Calculations on a sheet of Al7GaTe4Se4 with PBE0@PBE (remark: doubtful) yield an electron affinity of 3.08 eV.
Calculations on an atomically thin sheet of rhombohedral GeBi2Te4 [#166] (layer count 1) with DFT-LDA yield an electron affinity of 4.30 eV.